atomic Cl adsorbed on Al-terminated Al3Ti(110) precovered with 10.7 C per nm², 1.4 nm² cell; rev-vdW-DF2 (remark: the surface itself rearranges; the layer rearranges into a lower form than its reference; the layer has a lower arrangement that the search missed; may include a further rebuilding of the surface); ΔΦ$_{ads}$: 0.02 eV; upper end of the adsorbate's harmonic vibrational spectrum: 253 cm^-1
Al(111) with adsorbed N$_2$ and no other surface species or termination layer, coverage 0.91 per nm², intact; r²SCAN+rVV10; change in work function on adsorption (ΔΦ): -0.02 eV
RuCp2 adsorbed on bare Ta(110), coverage 0.81 per nm², intact; r²SCAN+rVV10 (remark: partly dissociated, with a bond stretched by over 18%); change in work function on adsorption (ΔΦ): -1.24 eV
AlH(CH$_3$)$_2$ on Al/Sc-terminated Al$_3$Sc(111) with preadsorbed acac (2.5 nm⁻²), 2.03 nm² cell, acac: acetylacetonate; rev-vdW-DF2; ΔΦ$_{ads}$: 0.01 eV; upper end of the adsorbate's harmonic vibrational spectrum: 3020 cm^-1